First-principles data

Calculations on CaNb2O6(100) on Ba3As2O8(0001) with r2SCAN+rVV10 with HSE06 band edges yield a valence band discontinuity ΔE_v (positive if higher in CaNb2O6) of 0.69 eV and a conduction band discontinuity ΔE_c (positive if higher in CaNb2O6) of -0.30 eV. With r2SCAN+rVV10 with HSE06 band edges, we obtain for Bi4Ge3O12(110) on YAlO3(100) a valence band discontinuity ΔE_v (positive if higher in Bi4Ge3O12) of 0.02 eV.